gallium telluride (GaTe), two-dimensional structure, +3% uniaxial strain in its plane, at right angles to a shortest lattice vector, other dimensions held
functional: PET-MAD-S 1.6+D3(BJ) (machine-learned potential)
softest optical mode frequency at q = 0 (negative if unstable): 44.65 cm^-1